Simulation summary

ZrSiO4 (zirconium orthosilicate) (I4_1/amd, tetragonal), lanthanum–nitrogen defect pair (La(Zr)–N(O)), charge +1, spin 1/2, about C1 symmetry, nucleus: La with 7 O at 2.29 to 2.47 Å and 1 N at 2.64 Å, part of the defect, 2.64 Å from the atom with the most spin; hybrid DFT (HSE06) (remark: a lower, rearranged state exists); Voronoi atomic spin population ρ: 0.016 electrons; s-projected spin magnetization within the atom's PAW sphere: 0.002 electrons; Np↑ − Np↓ in the atom's PAW sphere: 0.009 electrons; integrated d spin density inside the atomic PAW sphere: 0.002 electrons; f-electron spin density integrated over the atomic PAW sphere: 0.002 electrons
molybdenite (molybdenum disulphide) (P6_3/mmc, hexagonal), carbon–phosphorus defect pair (C(S)–P(S)), 2H polytype, at the measured lattice, charge -1, C3v symmetry, atom: the defect's C, with 3 Mo and 1 P as neighbours; DFT (r2SCAN); ωE (stiffest axis, all other atoms clamped): 683 1/cm; single-atom vibrational frequency along the axis of intermediate stiffness with all other atoms frozen: 678 1/cm; lowest principal Einstein frequency of the atom with the rest of the lattice held fixed: 490 1/cm